Task: estimate the r²SCAN result for tetragonal AcGe$_2$ [I4$_1$/amd].
Answer: atomic volume 26.2 Å³/atom